Calculated properties

ordered Hf₀.₅Zr₀.₅O₂ (space group Pc), Sr_Hf–Mg_Hf complex, polar orthorhombic phase, Hf and Zr in alternate (001) planes, charge -1, spin 1/2, about C1 symmetry, nucleus: Sr with 7 O at 2.32 to 2.49 Å, part of the defect, 3.2 Å from the atom with the most spin / PBEsol on HSE06 geometries (remark: this charge is never the stable one; the isotropic part lacks core polarization) / isotropic ⁸⁷Sr hyperfine coupling constant: -8.41 MHz / ⁸⁷Sr anisotropic hyperfine coupling b (A∥ = a + 2b): -3.70 MHz
a-GaZnO (Ga:Zn = 1:5), O atom (bonded to 1 Ga and 2 Zn at 1.81 to 1.93 Å), pristine structure from quench run 7 / LAK on r²SCAN geometries (remark: such values missed their lab check; a learned potential made the glass) / nuclear quadrupole coupling constant C_Q of ¹⁷O: 3.52 MHz
Al₇BN₈ (space group Cm), point defect Ca_B, chemically ordered alloy, growth conditions giving the lowest formation energy, Δμ(Ca) = -1.53 eV, Δμ(B) = -1.72 eV with respect to elemental Ca and B / r²SCAN with HSE06 band edges + a polaron self-interaction correction (remark: the host itself is unstable; the chemical potentials are unsure; not converged with the cell's size; not checked against measurements) / defect formation energy of the 0 charge state for EF at the valence band edge: 0.58 eV
α-cristobalite SiO2(101) with 4.9 single silanols per nm², etch step (*O)3SiF + HF(g) → (*O)2SiF2 + *OH (HF breaking the Si-O back bond; biaxially strained by -4%), 1.50 nm² cell / r²SCAN+rVV10 (remark: this method missed its lab check on barriers) / energy barrier from the adsorbed reactants to the transition state: 1.62 eV / transition-state energy minus the sum of the isolated reactant energies: 0.91 eV / activation energy of the reverse reaction: 0.77 eV
ferroelectric orthorhombic (Pca2_1) Hf₀.₅Zr₀.₅O₂(111) sandwiched between short-circuited Rh(111) electrodes, 6 cation planes thick, ordered alloy, fcc Rh strained to fit the film, abrupt single-domain model, polarization counted from cubic fluorite, with 1/2 O removed for each outermost cation at its top interface, at the bottom electrode / PBEsol with a finer k-mesh on r²SCAN+rVV10 geometries (remark: the same calculation in r2SCAN+rVV10 missed its lab check; includes any change in the interface's bonding) / change in electron Schottky barrier height on polarization reversal (P away from minus toward the electrode): -0.10 eV
the gas-phase reaction Cr(CO)5(PH3) → Cr(CO)5 + PH3 / a collision-limit estimate on r²SCAN-D4//PBE0-D3(BJ) (remark: not checked against measurements) / log10 of an upper bound on the high-pressure rate constant in s⁻¹ at 200 °C: 1.2 / log10 of an upper bound on the high-pressure rate constant in s⁻¹ at 300 °C: 4.1 / log10 of an upper bound on the high-pressure rate constant in s⁻¹ at 400 °C: 6.1
monoclinic zirconium dioxide (space group P2₁/c), Nb_Zr–Mg_Zr complex, charge -2, spin 1/2, about C1 symmetry, nucleus: Zr with 7 O at 2.06 to 2.28 Å, 3.44 Å from the atom with the most spin / DD-PBE0 on HSE06 geometries (remark: not checked against measurements) / ⁹¹Zr quadrupole coupling constant CQ: -23.3 MHz
hafnium orthosilicate (HfSiO₄) (space group I4₁/amd), B_Si–Al_Si complex, minimum-energy configuration at every charge state / r2SCAN meta-GGA (remark: not checked against measurements) / P_min (q = 0), lowest principal value of the elastic dipole tensor Pij (P > 0 for expansion): -2.3 eV / median of the three elastic dipole tensor eigenvalues for the defect with charge 0 (positive when the crystal tends to expand): 8.3 eV / elastic dipole tensor, max. principal value (q = 0, > 0 for expansion): 9.5 eV
GaN (P63mc) with Ti on 6.25% of the Ga sites (2.7×10²¹ cm⁻³), periodic array of neutral dopants, at the undoped r2SCAN lattice, site symmetry m, no spin-orbit coupling / LAK on r²SCAN geometries (remark: not checked against measurements; another form is close in energy, and other methods may prefer it; one dopant per cell can't show mixed charge states; dopant states pin the Fermi level, so the carrier count is an estimate) / free electrons per dopant: 0.06
gas-phase dissociation YCp2H → YCp2 + H / ωB97M-V//ωB97X-D3(BJ) (remark: not checked against measurements) / bond cleavage energy at 0 K: 3.28 eV
near-interfacial V_O defect containing 2 added H atoms, a-HfO₂ on a-Al₂O₃, 0.1 Å into the a-Al₂O₃ from interface 1 / HISS (remark: one site in one model; the defect moves or rebonds away from this site; a lower structure may be missing; the passivant doesn't stay bonded at the defect; its depth differs with its charge; not checked against measurements) / binding energy of 2 H relative to free atoms (positive = bound), with the Fermi level at the valence band maximum of amorphous HfO₂: 11.08 eV / total detachment energy of 2 H to free atoms, Fermi level at midgap of amorphous HfO₂: 4.72 eV
an O vacancy with added F near the interface of amorphous Al2O3 on monolayer WSe2, 1.7 Å into the amorphous Al2O3 from interface 1 / HSE06+D3(BJ) (remark: one site in one model; a lower structure may be missing; not checked against measurements) / binding energy (positive if bound) relative to interstitial F 4.1 Å into the amorphous Al2O3 (Fermi level at the VBM of monolayer WSe2): 3.94 eV
a C vacancy near the interface of SiO2 on the polar faces of 4H-SiC (model 3), 5.8 Å into the 4H-SiC from interface 2, the C face, (000-1), of 4H-SiC against SiO2, at a site bonded to 4 Si / HSE06 hybrid DFT (remark: one site in one model; this method missed its lab check) / isotropic 29Si hyperfine parameter at the most spin-polarized atom in charge state +1: -145.5 MHz
C (space group Fd-3m), Be on C's site next to Ge on C's site, charge -1, spin 1/2, about C3v symmetry, nucleus: Be with 3 C at 1.61 Å and 1 Ge at 1.88 Å, part of the defect, 1.88 Å from the atom with the most spin / HSE06 hybrid DFT / ⁹Be hyperfine eigenvalue with the smallest magnitude: -18 MHz / middle in absolute value of the three ⁹Be principal hyperfine couplings: -18 MHz / largest-magnitude principal ⁹Be hyperfine value: -31.6 MHz
NiSi2 (space group Fm-3m), Na migration by the vacancy mechanism, on Si's site, paired with a vacancy of Si / r2SCAN meta-GGA / QTAIM (Bader) net atomic charge of Na at the saddle point: 0.76 e / magnetic moment of Na at the transition state: 0 Bohr magnetons / transition-state relaxation volume: -1.1 Å³ / closest Na-Ni contact in the saddle-point configuration: 2.45 Å / closest Na-Si contact in the saddle-point configuration: 2.69 Å
O/Ru(0001) at θ = 1/4 ML, hcp hollow sites, (2×2), band of the Ru-O stretch of O bonded to Ru and W (one mode per cell) at the reacting site after the step WF6 → WF5* + F*, 1.0 nm² surface cell / rev-vdW-DF2 (remark: such values missed their lab check in r2SCAN+rVV10; the product may have lower forms) / harmonic vibrational frequency: 384 cm⁻¹
[Ni(C₂H₃N₃)₂(H₂O)₄]2+ = [Ni(C₂H₂N₃)(C₂H₃N₃)(H₂O)₄]+ + H+ (aqueous), ligand, in any protonation state: 1,2,4-triazole / LC-ωPBE-D3(BJ)/SMD//B3LYP-D4 with no outer waters and a literature proton hydration energy (remark: the same calculation in ωB97M-V/SMD missed its lab check; the method's mean absolute error on like measurements is 4.1 log units) / pKa value at 25 °C: 8.3
aqueous conversion of [Ti(H2PO4)(H3PO4)(OH)(H2O)3]²⁺ (octahedral, singlet, ligand bound by 2 phosphoryl O, protonated at phosphoryl O ×5) to [Ti(H3PO4)2(OH)2(H2O)2]²⁺ (octahedral, singlet, ligand bound by 2 phosphoryl O, protonated at phosphoryl O ×6), balanced by liquid water; ligand, in any protonation state: phosphate / LC-ωPBE-D3(BJ)/SMD//B3LYP-D4 with no outer waters (remark: not checked against measurements) / ΔG° at 25 °C: 16.7 kJ mol⁻¹
TiTaN2 (space group I41/amd), added Pt atom, an ordered alloy, having taken the site of one N, which it pushed off / r2SCAN meta-GGA / Bader charge on Pt: -1.47 e / magnetic moment on the Pt atom: 0 Bohr magnetons / defect relaxation volume: 29.1 Å³ / nearest Pt–Ti separation: 2.38 Å / nearest Pt–Ta separation: 2.45 Å / nearest Pt–N separation: 2.72 Å
hydroxylated α-Al2O3(1-102), with 4.1 terminal OH and 4.1 bridging OH per nm², after adsorbing 6.6 HCl per nm², 1.22 nm² supercell / r²SCAN+rVV10 (remark: a rebuilt layer, which a real surface needn't reach; from a provisional projection; the starting surface has a lower form) / mean ICOHP of the intact O–Al back bonds before modification, for surface O bonded to 1 H of the added atoms: -5.26 eV / mean ICOHP of the intact O–Al back bonds after modification, for surface O bonded to 1 added H: -4.17 eV
the reaction TiCpCl3(g) + SiCl4(g) + 4 H2(g) → TiSi(s) + CpH(g) + 7 HCl(g) / ωB97M-V with measured sublimation enthalpies and rev-vdW-DF2's formation energy of the solid (remark: this method missed its lab check) / ΔH(298 K) of reaction: 5.43 eV
gaseous As(SiH3), name: (silyl)arsenic / binary-encounter-Bethe (BEB) theory on G0W0 levels//ωB97X-D3(BJ) (remark: not checked against measurements) / rate coefficient for ionization by electron impact (Maxwell–Boltzmann distribution, k_BT_e = 2 eV): 4.7e-16 m³/s / rate coefficient for ionization by electron impact (Maxwell–Boltzmann distribution, k_BT_e = 3 eV): 3.3e-15 m³/s / rate coefficient for ionization by electron impact (Maxwell–Boltzmann distribution, k_BT_e = 5 eV): 1.9e-14 m³/s / rate coefficient for ionization by electron impact (Maxwell–Boltzmann distribution, k_BT_e = 10 eV): 8.2e-14 m³/s
Mo2C (space group Pbcn), interstitial Si / r2SCAN meta-GGA (remark: not checked against measurements) / E_sol(Si) vs. bulk Si: 3.59 eV
reaction Si₂H₆* → 2 SiH₃* on Si-terminated tetragonal WSi₂(112) precovered with 18.5 W per nm², supercell area of 1.24 nm² / harmonic transition-state theory on RPBE//rev-vdW-DF2 (remark: an adsorbed state may be short-lived; the layer is metastable; only an estimate, as no saddle converged; may be too fast, as any rise to the separated fragments isn't counted; a reactant or product has no intact minimum) / log10 of the reverse rate constant in s⁻¹ at 300 °C, per site at unit coverages: -2.0
a-InGaO (In:Ga = 1:5), mean spectrum of 8 random O atoms, defect-free, melt-quenched sample 5, broadened by 1 eV, energy scale aligned to the experimental peak of ZnO / r²SCAN with half a core hole (remark: such values missed their lab check; a learned potential made the glass) / rising-edge energy at 0.25 Mb in the O K-edge absorption spectrum: 532.78 eV / centroid energy of the O K-edge absorption spectrum between 528 and 548 eV: 539.29 eV / O K-edge XAS peak position (1st of 2 peaks): 534.9 eV / energy of the 2nd of 2 maxima in the oxygen K-edge X-ray absorption spectrum: 537.9 eV
amorphous indium gallium zinc oxide with an atomic ratio of In:Ga:Zn = 2:1:2, O atom (bonded to 2 Ga and 1 Zn; to 1 In, 2 Ga and 1 Zn without the defect; 2.90 Å from the defect) at an O vacancy holding two H (charge 0; as two H on metals; the missing O was bonded to 2 In and 1 Zn; nearest metals Zn at 2.0 Å, In at 2.1 Å, Zn at 2.9 Å, In at 3.1 Å and Zn at 3.4 Å) / r2SCAN meta-GGA (remark: not checked against measurements; a learned potential made the glass; includes a lasting rearrangement of the glass; with the core hole its sign may differ) / O 1s BE shift (initial state only) vs. mean O BE of the defect-free film: 0.36 eV / initial-state oxygen 1s core-electron binding energy minus that of the same atom without the defect: -0.18 eV
molybdenum disulphide (MoS₂) (space group P6₃/mmc), 2H, uniaxial tensile stress along [0001] / r²SCAN+rVV10 / dilatation at 11.3% applied strain in tension: 11.0 % / dilatation at 11.9% applied strain in tension: 11.6 % / dilatation at 12.5% applied strain in tension: 12.2 % / dilatation at 13.1% applied strain in tension: 12.8 % / dilatation at 13.8% applied strain in tension: 13.4 % / dilatation at 15% applied strain in tension: 14.7 %
wurtzite gallium(III) nitride, point defect Taᵢ, total magnetic moment 1 μB for q = +2 and 0 μB for q = +1, metastable configuration at q = +1 / r2SCAN meta-GGA (remark: the same atoms are lower as another defect; one charge would lose its carrier to a band; such energies were too low in their lab check) / optical ionization energy (vertical) for electron detrapping from charge +1: 0.34 eV / vertical optical emission energy, defect to valence band, charge +1 before capture: 2.03 eV
zinc-blende gallium(III) phosphide (space group F4̄3m), V_Ga–S_P complex, charge 0, spin 1, about C3v symmetry, nucleus: Ga with 4 P at 2.36 to 2.37 Å, 4.63 Å from the atom with the most spin, mean of 3 alike / PBEsol on HSE06 geometries / Voronoi atomic spin population ρ: 0.000 electrons
cyclo[C(CH₃)(Si)CHCHCHCH] on Si-terminated ZrSi₂(021) (c < a < b) / rev-vdW-DF2 / minimum Si(ads)-Si(surf) bond distance: 2.39 Å / minimum bond length from adsorbed-species silicon to surface zirconium: 2.90 Å / largest C-C bond length inside the adsorbate: 1.52 Å / intra-adsorbate C–Si bond length: 2.01 Å
SiGe (F-43m) at 6.25% Cd occupancy of the Si site (1.5×10²¹ Cd atoms per cm³), ordered alloy, neutral dopants in a periodic supercell, undoped r2SCAN lattice parameters, without SOC / HSE06 on r²SCAN geometries (remark: not checked against measurements; one dopant per cell can't show mixed charge states) / free-hole-to-acceptor ratio p/NA: 2
amorphous In-Ga-Zn oxide (In:Ga:Zn = 1:3:2), Zn atom (neighbours O at 1.97, 1.98 and 1.99 Å; H at 1.68 Å; nearest metal Ga at 2.89 Å; 1.68 Å from the defect) at interstitial H (charge -1; as H on metal; nearest metals Zn at 1.7 Å, Zn at 1.7 Å, Ga at 2.6 Å, Ga at 3.0 Å and Zn at 3.6 Å) / LAK on r²SCAN geometries (remark: such values missed their lab check; a learned potential made the glass; usually not the lowest form at this charge) / C_Q (e²qQ/h) of ⁶⁷Zn: 20.7 MHz / ηQ: 0.47